Simulation summary

formula; case; method; remark; ⁶⁷Zn electric quadrupole coupling e²qQ/h [MHz]; site spin magnetisation (Voronoi-cell integration) [electrons]
wurtzite ZnO; Cu_Zn–N_O, charge +3, spin 1/2, about Cs symmetry, nucleus: Zn with 3 O at 1.91 Å, 3.16 Å from the atom with the most spin, mean of 2 alike; PBEsol on HSE06 geometries; may be spin-contaminated; 52.2; 0.015